We ran r²SCAN+rVV10 on GaCu4Te5 [R3m] and found that its gallium electric field gradient (V_zz) is -5.27 ×10²¹ V/m², its (V_xx − V_yy)/V_zz at the Ga site is 0.00, its magnitude of the Ga quadrupole coupling constant is 21.8 MHz and its Ga NQR frequency ν_NQR (highest line) is 10.9 MHz.

When ZnRuBa2N [P4/mmm] is calculated with r²SCAN+rVV10, the small-sphere absorption in water over the 400–700 nm range is 33 μm²/μm³ and the small-sphere absorption in water over the 700–1350 nm range is 5.5 μm²/μm³.

We ran r2SCAN on Tl2CrHf2S6 [C2/m] and found that its number of 3p electrons per sulfur atom in filled states is 4.7 and its occupied S 3p band center relative to the valence band maximum is -4.01 eV.

We ran r²SCAN+rVV10 on Ag2LiBr2Cl [Cmc21] and found that its atomic volume is 26 A^3/atom.

When antiperovskite AlEr3C is calculated with r2SCAN, the plasma frequency ω_p is 0.88 eV, the Fermi velocity v_F (rms) is 2.71 ×10⁵ m/s and the ρ_0λ product is 185 ×10⁻¹⁶ Ω m².

When PuBiPbO6 [P-31c] is calculated with HSE06, the theoretical E_g^dir is 2.49 eV.

We ran r²SCAN+U on UY3O7 [Cmcm] and found that its convex hull distance ΔE_hull is 37 meV per atom and its density is 6.59 g/cm^3.

When Zn8Pd2Ir [Immm] is calculated with r2SCAN, the palladium electric field gradient (V_zz) is 5.36 ×10²¹ V/m², the (V_xx − V_yy)/V_zz at the Pd site is 0.04, the magnitude of the Pd quadrupole coupling constant is 85.5 MHz and the Pd NQR frequency ν_NQR (highest line) is 25.6 MHz.